orthorhombic lead(II) fluoride | r²SCAN shifted to the HSE06 gap+SOC | n<sub>a</sub>(589 nm) 1.94 | n<sub>b</sub>(589 nm) 1.94 | refractive index n<sub>c</sub> at 589 nm 1.92; vs observed: refractive index 1.847 (9-coordinated Pb, at 589 nm, mean over crystal directions if anisotropic), refractive index 1.83 (orthorhombic, powder, average index)